Simulation summary

[DD-PBE0] interstitial O in amorphous InGaZnO4 of low density (5.53 g/cm³), at a site where it rests at charge 0 as a peroxide ion, with O bonded to Zn at 2.00 Å, In at 2.16 Å, and O bonded to Zn at 2.06 Å, Zn at 2.11 Å, In at 2.28 Å, Fermi level at the conduction band minimum, against ½O2 (remark: a learned potential made the glass; not checked against measurements, and a related check on crystals missed; one site in one model): formation energy (charge 0) = 0.74 eV
[r2SCAN] ZrO2 (polar orthorhombic, No. 29) doped with Y and V on 6.25% and 6.25% of the cation sites respectively, cell and ions relaxed to zero stress, single Zr28Y2V2O64 SQS cell, single-domain state, 1 along the long axis, 3 along P measured from the fluorite phase (remark: not checked against measurements; the polar phase is strongly distorted; uncertain, as one strain is very soft): piezoelectric constant d31 = 3.9 pm/V, piezoelectric constant d32 = -17.2 pm/V, piezoelectric constant d15 = -18.4 pm/V, piezoelectric constant d24 = 19.3 pm/V
[r²SCAN+rVV10] Zn-Hf co-doped wurtzite Al0.75Sc0.25N with 4.17% Zn and 4.17% Hf on the cation sites, 0 GPa, one Al32Sc12Hf2Zn2N48 quasirandom supercell, spatially uniform +P to −P switching through P6_3/mmc: mean travel of the anions relative to the cations = 1.074 Å, effective charge of an anion over its travel = -3.01 e
[optB86b-vdW on r²SCAN geometries] PtAl2 (Fm-3m), Zn migration by the vacancy mechanism, on Al's site, paired with a vacancy of Al (remark: not checked against measurements): solute-vacancy binding energy (positive if they attract) = 0.00 eV
[r²SCAN+rVV10] freestanding rutile-type GeO2 (P42/mnm) nanosheet with (110) faces and a thickness of 4 cation layers, 2×1 (36 Å²), 1×[O ⟶ 2 F] on each face (remark: not checked against measurements): mean bond length of F bound to 1 cation (at the surface) = 1.73 Å, mean Bader charge of F bound to 1 cation (at the surface) = -0.71 e, mean bond length of F bound to 2 cations (at the surface) = 1.93 Å, mean Bader charge of F bound to 2 cations (at the surface) = -0.72 e, mean bond length of O bound to 2 cations (at the surface) = 1.79 Å, mean Bader charge of O bound to 2 cations (at the surface) = -1.18 e
[r²SCAN on HSE06 geometries] o-HfO2 (Pca2_1), vacancy-Y pair (VO–YHf), charge +2, spin 1/2, on the O site with 3 Hf at a mean 2.10 Å, about C1 symmetry, nucleus: O with 3 Hf at 2.11 to 2.17 Å and 1 Y at 2.82 Å, 2.63 Å from the atom with the most spin (remark: the electron may be partly the host's own; in a test radical the isotropic part was over 25% off the all-electron value): isotropic ¹⁷O hyperfine coupling a = -9.97 MHz, axial ¹⁷O hyperfine coupling b (A∥ = a + 2b) = -6.90 MHz
[PBEsol] CuBe (Pm-3m), in shear on (110) along [001], other stresses relaxed (remark: the same calculation in r2SCAN missed its lab check; in r2SCAN an instability sets in before the peak): ideal shear strength (first peak of the true stress) = 18.0 GPa
[PBEsol on r²SCAN geometries] Y_W in a-W4N, mean of the per-site values (remark: not checked against measurements; a learned potential made the glass): substitution energy (against bulk Y and bulk W) = 1.23 eV